rev-vdW-DF2 run on dissociation of Ti(N(CH3)2)Cl2* into TiCl2* and N(CH3)2* on N/Ti-terminated TiN(100) (remark: this method missed its lab check) finished: forward activation barrier from the adsorbed reactant = 1.64 eV
rev-vdW-DF2 run on the reaction Ru(C6H6)* → Ru(cyclo[CCHCHCHCHCH])* + H* on Ru(0001) (remark: this method missed its lab check) finished: forward activation barrier from the adsorbed reactant = 1.15 eV
optB88-vdW//rev-vdW-DF2 run on the reaction N2* → 2 N* on Ir(111) precovered with 7.8 NH per nm², 1.03 nm² cell (remark: the same calculation in rev-vdW-DF2 missed its lab check on clean surfaces' barriers; the layer rearranges into a higher form than its reference, and a lower one may exist) finished: forward activation barrier from the adsorbed reactant = 3.63 eV, reverse reaction barrier with respect to separately adsorbed products = 1.85 eV, transition-state energy relative to the gas-phase reactant = 3.22 eV, transition-state energy relative to that on the clean surface, both referenced to the gas phase = 1.28 eV
RPBE//rev-vdW-DF2 run on reaction Ni(CH2CHCH2)(Cp)* → Ni(CH2CHCH)(Cp)* + H* on Al/Ni-terminated NiAl(110) (remark: the reactant is unbound in this method, so this means little) finished: forward activation barrier from the adsorbed reactant = 1.39 eV
optB88-vdW//rev-vdW-DF2 run on surface reaction ZnCl2_ads → ZnCl_ads + Cl_ads on single-crystal Co(0001) (remark: the same calculation in rev-vdW-DF2 missed its lab check; the saddle is mainly another motion than the bond's breaking; further bonds break past the saddle) finished: forward activation barrier from the adsorbed reactant = 0.02 eV, transition-state energy relative to the gas-phase reactant = -1.57 eV
RPBE//rev-vdW-DF2 run on surface reaction SiHBr3(a) → SiHBr2(a) + Br(a) on the Si termination of hexagonal MoSi2(10-11) (remark: the saddle is mainly another motion than the bond's breaking; further bonds break past the saddle; the reactant is unbound in this method, so this means little) finished: forward activation barrier from the adsorbed reactant = 0.60 eV
r2SCAN+rVV10//rev-vdW-DF2 run on the reaction CH3CC* → CH2CC* + H* on Al-terminated Al3Ti(110) (remark: the same calculation in rev-vdW-DF2 missed its lab check) finished: forward activation barrier from the adsorbed reactant = 1.32 eV
rev-vdW-DF2 run on SiHCH3* → CH3* + SiH* on Si-terminated C54-TiSi2(111) (remark: this method missed its lab check) finished: forward activation barrier from the adsorbed reactant = 1.33 eV